DFT results

Rb₂SeCl₄Br₂ (I4/mmm, no. 139) by PET-OMat-S+D3(BJ) (machine-learned potential) => elastic constant C44 10.33 GPa, Poisson's ratio (Hill average) 0.261, longitudinal speed of sound in a polycrystal 2.695 km/s, transverse speed of sound in a polycrystal 1.533 km/s, elastic Debye temperature 163.7 K
W2MoCr (Fm-3m) by r2SCAN => elastic constant C44 123.1 GPa, Poisson's ratio (Hill average) 0.292, longitudinal speed of sound in a polycrystal 5.790 km/s, transverse speed of sound in a polycrystal 3.140 km/s, elastic Debye temperature 425.1 K
Mg₂Cd₃SeTe₄ (R3m, no. 160) by PET-OMat-S (machine-learned potential) => elastic constant C44 10.05 GPa, Poisson's ratio (Hill average) 0.347, longitudinal speed of sound in a polycrystal 3.311 km/s, transverse speed of sound in a polycrystal 1.602 km/s, elastic Debye temperature 165.0 K
ZrGaAl2 (I4/mmm) by PET-OMat-S (machine-learned potential) => elastic constant C44 81.18 GPa, Poisson's ratio (Hill average) 0.216, longitudinal speed of sound in a polycrystal 6.339 km/s, transverse speed of sound in a polycrystal 3.815 km/s, elastic Debye temperature 481.7 K
ZnCs₂SiTe₄ (I4̄2m, no. 121) by PET-OMat-S (machine-learned potential) => elastic constant C44 4.63 GPa, Poisson's ratio (Hill average) 0.280, longitudinal speed of sound in a polycrystal 2.355 km/s, transverse speed of sound in a polycrystal 1.301 km/s, elastic Debye temperature 127.6 K
NbNiB (P-62m) by PBEsol => elastic constant C44 184.7 GPa, Poisson's ratio (Hill average) 0.283, longitudinal speed of sound in a polycrystal 7.428 km/s, transverse speed of sound in a polycrystal 4.088 km/s, elastic Debye temperature 613.0 K
Zn₃Rh₂Ba (P6/mmm, no. 191) by SevenNet-0 (machine-learned potential) (remark: doubtful: it relaxed to a cell whose proportions differ from the given one's by over 8%) => elastic constant C44 38.78 GPa, Poisson's ratio (Hill average) 0.366, longitudinal speed of sound in a polycrystal 4.020 km/s, transverse speed of sound in a polycrystal 1.847 km/s, elastic Debye temperature 229.7 K
RaNaSF (P4/nmm) by PET-MAD-S 1.6 (machine-learned potential) => elastic constant C44 8.81 GPa, Poisson's ratio (Hill average) 0.363, longitudinal speed of sound in a polycrystal 3.365 km/s, transverse speed of sound in a polycrystal 1.561 km/s, elastic Debye temperature 181.6 K
V₄Mo (I4/m, no. 87) by MACE-MPA-0 (machine-learned potential) => elastic constant C44 22.75 GPa, Poisson's ratio (Hill average) 0.404, longitudinal speed of sound in a polycrystal 5.988 km/s, transverse speed of sound in a polycrystal 2.401 km/s, elastic Debye temperature 337.0 K
SnNiSc (F4̄3m, no. 216) by PBEsol => elastic constant C44 36.13 GPa, Poisson's ratio (Hill average) 0.314, longitudinal speed of sound in a polycrystal 5.028 km/s, transverse speed of sound in a polycrystal 2.621 km/s, elastic Debye temperature 328.3 K
PbGe₂Si₅ (I4̄2m, no. 121) by AM05 => elastic constant C44 59.92 GPa, Poisson's ratio (Hill average) 0.226, longitudinal speed of sound in a polycrystal 5.548 km/s, transverse speed of sound in a polycrystal 3.302 km/s, elastic Debye temperature 383.3 K
TlRbGe₂Cl₆ (R3, no. 146) by PET-OMAD-S (machine-learned potential) => elastic constant C44 7.47 GPa, Poisson's ratio (Hill average) 0.328, longitudinal speed of sound in a polycrystal 2.044 km/s, transverse speed of sound in a polycrystal 1.035 km/s, elastic Debye temperature 112.8 K
BeK₂Rb₂As₂ (R3̄m, no. 166) by PET-MAD-S 1.6 (machine-learned potential) => elastic constant C44 2.89 GPa, highest zone-centre vibration of the computed cell 794.5 cm⁻¹, Poisson's ratio (Hill average) 0.341, longitudinal speed of sound in a polycrystal 3.060 km/s, transverse speed of sound in a polycrystal 1.504 km/s, elastic Debye temperature 151.9 K
CuAg₉ (P4/mmm, no. 123) by EAM (force field) => elastic constant C44 48.18 GPa, Poisson's ratio (Hill average) 0.366, longitudinal speed of sound in a polycrystal 3.811 km/s, transverse speed of sound in a polycrystal 1.751 km/s, elastic Debye temperature 230.0 K
In3AlAs3Bi (R3m) by PET-MAD-S 1.6 (machine-learned potential) => elastic constant C44 22.08 GPa, Poisson's ratio (Hill average) 0.307, longitudinal speed of sound in a polycrystal 3.808 km/s, transverse speed of sound in a polycrystal 2.009 km/s, elastic Debye temperature 217.3 K
SnCuAu₂ (R3m, no. 160) by SevenNet-0 (machine-learned potential) => elastic constant C44 5.03 GPa, Poisson's ratio (Hill average) 0.474, longitudinal speed of sound in a polycrystal 2.798 km/s, transverse speed of sound in a polycrystal 0.619 km/s, elastic Debye temperature 77.96 K